Calculated properties

- rebonded SB steps on clean Si(001)-(2×1), reaction Si3H8(g) → SiH(SiH3)2* + H* (dissociative adsorption) at two neighbouring rebonded atoms at a step's foot (bare Si and bare Si), 4.73 nm² supercell: transition-state theory on r2SCAN+rVV10 (remark: this method missed its lab check on barriers; other bonds change too; the steps were kept buckled, though a level form with spins is lower in some methods) log10 of the reaction rate per free site in s⁻¹ from the gas at 1 Torr and 600 °C 4.5, log10 of the reaction rate per free site in s⁻¹ from the gas at 1 Torr and 800 °C 3.9, log10 of the reaction rate per free site in s⁻¹ from the gas at 1 Torr and 1000 °C 3.5, log10[k(400 °C)/s⁻¹], starting from the adsorbed state 11.7, log10[k(600 °C)/s⁻¹], starting from the adsorbed state 12.0, log10[k(800 °C)/s⁻¹], starting from the adsorbed state 12.1
- α-quartz SiO2(0001) with 9.7 F per nm², etch step (*O)SiF3 + FNO(g) → *ONO + SiF4(g) (FNO breaking the last Si-O back bond; once the site has reacted with 1 HF), 1.44 nm² cell: transition-state theory on HSE06-D3(BJ)//r2SCAN+rVV10 with a ωB97M-V cluster correction (remark: r2SCAN+rVV10 missed its lab check on barriers; a lower path may exist) log10 of the reaction rate per free site in s⁻¹ from the gas phase at 1 Torr and 25 °C -17.0, log10 of the reaction rate per free site in s⁻¹ from the gas phase at 1 Torr and 250 °C -9.7, log10 of the reaction rate per free site in s⁻¹ from the gas phase at 1 Torr and 600 °C -5.6, log base 10 of the per-second reaction rate constant of the adsorbed species at 25 °C -8.1
- clean silicon (001) 2×1 surface with one phosphorus atom just beneath the site, reaction GeH4(g) → GeH3* + H* (dissociative adsorption) at the two atoms of one dimer (bare Si and bare Si), 2.36 nm² supercell: transition-state theory on rev-vdW-DF2//r2SCAN+rVV10 (remark: r2SCAN+rVV10 missed its lab check on barriers) log10 of the reaction rate per free site in s⁻¹ from the gas at 1 Torr and 400 °C 2.2, log10 of the reaction rate per free site in s⁻¹ from the gas at 1 Torr and 600 °C 2.4, log10 of the reaction rate per free site in s⁻¹ from the gas at 1 Torr and 800 °C 2.6, log10 of the reaction rate per free site in s⁻¹ from the gas at 1 Torr and 1000 °C 2.7, log10[k(400 °C)/s⁻¹], starting from the adsorbed state 9.6, log10[k(600 °C)/s⁻¹], starting from the adsorbed state 10.2
- Si0.5Ge0.5(100)-(2×1), with one H on each dimer atom, etch step (*Si)2(*SiH)Ge(OH) + H2O(g) → (*Si)(*SiH)Ge(OH)2 + *SiH (H2O breaking the Ge-Si back bond), at the Ge that starts bonded to O at 1.81, Si at 2.40, Si at 2.42 and Si at 2.46 Å, whose 2.42 Å bond breaks, 1.22 nm² cell: transition-state theory on r2SCAN+rVV10 (remark: this method missed its lab check on barriers; one random arrangement of the alloy) log10 of the reaction rate per free site in s⁻¹ from the gas phase at 1 Torr and 25 °C -18.6, log10 of the reaction rate per free site in s⁻¹ from the gas phase at 1 Torr and 250 °C -9.9, log10 of the reaction rate per free site in s⁻¹ from the gas phase at 1 Torr and 600 °C -5.1, log base 10 of the per-second reaction rate constant of the adsorbed species at 25 °C -16.5, log base 10 of the per-second reaction rate constant of the adsorbed species at 250 °C -4.7, log base 10 of the per-second reaction rate constant of the adsorbed species at 600 °C 1.6